Calculated properties

LuInSn<sub>2</sub> [P4/nmm], strained +4.5% in shear between [110] and [001] by r2SCAN+SOC => density of states within about 0.2 eV of the Fermi energy 0.423 states/eV per atom, E<sub>strained</sub> − E<sub>unstrained</sub> 1.947 meV/atom, shear stress σ<sub>s</sub> 0.312 GPa